According to LAK on r²SCAN geometries, a Ga atom (bonded to 4 O at 1.80 to 1.90 Å) in a-In–Ga–Zn–O with cation ratio In:Ga:Zn = 4:1:1 (defect-free quenched configuration #4) (remark: such values missed their lab check; a learned potential made the glass) has a nuclear quadrupole coupling constant C_Q of ⁷¹Ga of -18.9 MHz. At the LAK on r²SCAN geometries level, a Ga atom (bonded to 5 O; 3.75 Å from the defect) at an O vacancy (charge +2; the missing O was bonded to 1 In and 2 Ga; nearest metals Ga at 1.7 Å, Ga at 1.9 Å, In at 2.2 Å, In at 3.2 Å and Ga at 3.5 Å) in amorphous indium gallium oxide with an atomic In:Ga ratio of 1:2 (remark: such values missed their lab check; a learned potential made the glass) shows a nuclear quadrupole coupling constant C_Q of ⁷¹Ga of 15.0 MHz. According to HSE06 on r²SCAN geometries, a Ga atom (bonded to 4 O; 3.13 Å from the defect) at an O vacancy holding two H (charge 0; as two H on metals; the missing O was bonded to 3 In and 1 Ga; nearest metals Ga at 1.9 Å, In at 2.3 Å, In at 2.4 Å, In at 2.8 Å and In at 3.6 Å) in amorphous InGaZnO4 of low density (5.53 g/cm³) (remark: such values missed their lab check; a learned potential made the glass; includes a lasting rearrangement of the glass) has a nuclear quadrupole coupling constant C_Q of ⁷¹Ga of -14.8 MHz. At the HSE06 on r²SCAN geometries level, a Ga atom (bonded to 5 O at 1.84 to 2.13 Å) in amorphous In-Ga oxide (In:Ga = 3:1) (defect-free, quenched sample 2) (remark: such values missed their lab check; a learned potential made the glass) shows a nuclear quadrupole coupling constant C_Q of ⁷¹Ga of -15.1 MHz. According to LAK on r²SCAN geometries, a Ga atom (bonded to 6 O at 1.91 to 2.10 Å) in a-In–Ga–Zn–O with cation ratio In:Ga:Zn = 1:3:6 (defect-free quenched configuration #3) (remark: such values missed their lab check; a learned potential made the glass) has a nuclear quadrupole coupling constant C_Q of ⁷¹Ga of 6.9 MHz. According to LAK on r²SCAN geometries, a Ga atom (bonded to 4 O at 1.80 to 1.90 Å) in amorphous gallium zinc oxide with an atomic Ga:Zn ratio of 1:1 (defect-free quenched configuration #2) (remark: such values missed their lab check; a learned potential made the glass) has a nuclear quadrupole coupling constant C_Q of ⁷¹Ga of 14.6 MHz. At the r²SCAN level, a Ga atom (bonded to 6 O; to 5 O without the defect; 3.84 Å from the defect) at an O vacancy holding one H (charge -1; as H on metal; the missing O was bonded to 3 Ga; nearest metals Ga at 1.7 Å, Ga at 1.9 Å, Ga at 2.2 Å, Ga at 2.7 Å and Ga at 3.2 Å) in a-Ga2O3 (remark: such values missed their lab check; a learned potential made the glass; metals trap two of the electrons, and in HSE06 such forms are almost never as stable as charge +1) shows a nuclear quadrupole coupling constant C_Q of ⁷¹Ga of 28.6 MHz and an electric field gradient asymmetry parameter of 0.06. According to HSE06 on r²SCAN geometries, a Ga atom (bonded to 4 O; 3.53 Å from the defect) at interstitial H (charge +1; as a hydroxyl; nearest metals Ga at 2.4 Å, Zn at 2.4 Å, Ga at 2.6 Å, Ga at 3.1 Å and Ga at 3.2 Å) in amorphous gallium zinc oxide with an atomic Ga:Zn ratio of 5:1 (remark: such values missed their lab check; a learned potential made the glass) has a nuclear quadrupole coupling constant C_Q of ⁷¹Ga of 16.4 MHz. According to HSE06 on r²SCAN geometries, a Ga atom (bonded to 4 O; 3.73 Å from the defect) at interstitial H (charge +1; as a hydroxyl; nearest metals Ga at 2.4 Å, In at 2.4 Å, Ga at 2.6 Å, Ga at 2.6 Å and In at 2.8 Å) in amorphous indium gallium oxide with an atomic In:Ga ratio of 2:1 (remark: such values missed their lab check; a learned potential made the glass; includes a lasting rearrangement of the glass; the sign means little, as η is near 1) has a nuclear quadrupole coupling constant C_Q of ⁷¹Ga of 12.8 MHz. According to r²SCAN, a Ga atom (bonded to 4 O at 1.83 to 1.95 Å) in amorphous indium gallium oxide with an atomic In:Ga ratio of 1:5 (defect-free quenched configuration #2) (remark: such values missed their lab check; a learned potential made the glass) has a nuclear quadrupole coupling constant C_Q of ⁷¹Ga of 21.8 MHz and an electric field gradient asymmetry parameter of 0.62. At the HSE06 on r²SCAN geometries level, a Ga atom (bonded to 4 O; 2.91 Å from the defect) at an O vacancy holding one H (charge -1; as H on metal; the missing O was bonded to 1 In, 1 Ga and 2 Zn; nearest metals Ga at 1.5 Å, Zn at 1.9 Å, Zn at 2.6 Å, In at 2.7 Å and Ga at 3.6 Å) in a-In–Ga–Zn–O with cation ratio In:Ga:Zn = 1:3:2 (remark: such values missed their lab check; a learned potential made the glass; it may ionize in a larger cell; metals trap two of the electrons, and in HSE06 such forms are almost never as stable as charge +1) shows a nuclear quadrupole coupling constant C_Q of ⁷¹Ga of 15.8 MHz. At the HSE06 on r²SCAN geometries level, a Ga atom (neighbours O at 1.84, 1.88 and 1.89 Å; H at 1.64 Å; nearest metal Zn at 3.08 Å; 1.64 Å from the defect) at an O vacancy holding one H (charge +1; as H on metal; the missing O was bonded to 1 In, 1 Ga and 1 Zn; nearest metals Ga at 1.8 Å, Zn at 2.0 Å, In at 2.5 Å, Zn at 3.3 Å and In at 3.8 Å) in a-In–Ga–Zn–O with cation ratio In:Ga:Zn = 5:1:6 (remark: such values missed their lab check; a learned potential made the glass; the sign means little, as η is near 1) shows a nuclear quadrupole coupling constant C_Q of ⁷¹Ga of -17.5 MHz and an electric field gradient asymmetry parameter of 0.94.